[PET-OMat-S (machine-learned potential)] Pb2HfTiO6 [P4mm]: volume = 13.8 Å³ per atom